DFT results

Q: What does HSE give for CuAu-ordered GaAlAs2 (P-4m2, No. 115)?
A: The computed minimum direct band gap is 1.91 eV and the bandgap calculated with spin–orbit coupling (SOC) is 1.73 eV.

Q: What does r²SCAN give for the (114) surface of VNi (I41/amd)?
A: The E_vac − E_F is 4.15 eV.